At the ωB97M-V/SMD//B3LYP-D4 with 12 explicit outer waters level, Mo(C6H4O2)(H2O)4⁺ (aq) (octahedral, quartet, ligand bound by 2 phenolic O; ligand, in any protonation state: catecholate) shows a net intrinsic atomic orbital charge of the outer-sphere water molecules of 0.36 e.
According to ωB97M-V/SMD//B3LYP-D4 with 12 explicit outer waters, [Ru(H2PO4)(OH)3(H2O)2](aq) (octahedral, triplet, ligand bound by 1 phosphoryl O, protonated at phosphoryl O ×2; ligand, in any protonation state: phosphate) has a net intrinsic atomic orbital charge of the outer-sphere water molecules of 0.21 e.
At the ωB97M-V/SMD//B3LYP-D4 with 12 explicit outer waters level, aqueous [Ce(C6H12NO4)(H2O)4]²⁺ (dodecahedral, doublet, ligand bound by 2 alcohol OH, 1 amine N and 1 carboxyl O, protonated at coordinated alcohol O ×2; ligand, in any protonation state: bicinate) shows a net intrinsic atomic orbital charge of the outer-sphere water molecules of 0.44 e.
According to ωB97M-V/SMD//B3LYP-D4 with 12 explicit outer waters, [Pt(C6H5N3)(OH)4(H2O)](aq) (octahedral, singlet, ligand bound by 1 ring N, protonated at ring N; ligand, in any protonation state: benzotriazole) has a net intrinsic atomic orbital charge of the outer-sphere water molecules of -0.11 e.
At the ωB97M-V/SMD//B3LYP-D4 with 12 explicit outer waters level, [Cd(C2H3O2)2(H2O)3](aq) (pentagonal bipyramidal, singlet, ligand bound by 4 carboxyl O; ligand, in any protonation state: acetate) shows a net intrinsic atomic orbital charge of the outer-sphere water molecules of 0.01 e.
At the ωB97M-V/SMD//B3LYP-D4 with 12 explicit outer waters level, the aqueous [La(SO4)2(H2O)7]⁻ ion (capped square antiprismatic, singlet, ligand bound by 2 sulfuryl O; ligand, in any protonation state: sulfate) shows a net intrinsic atomic orbital charge of the outer-sphere water molecules of -0.16 e.
At the ωB97M-V/SMD//B3LYP-D4 with 12 explicit outer waters level, Bi(C2H3O2)2(H2O)5⁺ (aq) (tricapped trigonal prismatic, singlet, ligand bound by 4 carboxyl O; ligand, in any protonation state: acetate) shows a net intrinsic atomic orbital charge of the outer-sphere water molecules of 0.24 e.
According to ωB97M-V/SMD//B3LYP-D4 with 12 explicit outer waters, [Ba(H2SiO4)(H2O)8](aq) (capped square antiprismatic, singlet, ligand bound by 1 O, protonated at O ×2; ligand, in any protonation state: silicate) has a net intrinsic atomic orbital charge of the outer-sphere water molecules of -0.10 e.
According to ωB97M-V/SMD//B3LYP-D4 with 12 explicit outer waters, [Fe(C2H3O2)2(H2O)4](aq) (octahedral, quintet, ligand bound by 2 carboxyl O; ligand, in any protonation state: acetate) has a net intrinsic atomic orbital charge of the outer-sphere water molecules of 0.08 e.
At the ωB97M-V/SMD//B3LYP-D4 with 12 explicit outer waters level, the aqueous [MoOF(OH)3(H2O)]⁻ ion (geometry: octahedral, multiplicity: 2) shows a net intrinsic atomic orbital charge of the outer-sphere water molecules of -0.13 e.
At the ωB97M-V/SMD//B3LYP-D4 with 12 explicit outer waters level, aqueous [Hf(C6H5O)(OH)3(H2O)2] (octahedral, singlet, ligand bound by 1 phenolic O; ligand, in any protonation state: phenolate) shows a net intrinsic atomic orbital charge of the outer-sphere water molecules of -0.04 e.